DFT results

At the PET-MAD-S 1.6 (machine-learned potential) level, Zn3PdGa2Al3 (P-62m) (remark: without LO-TO splitting) shows a top zone-centre optical mode of 274 cm⁻¹.

At the rVV10 level, As2OS2 (P4/nmm) (remark: without LO-TO splitting) shows a top zone-centre optical mode of 478 cm⁻¹.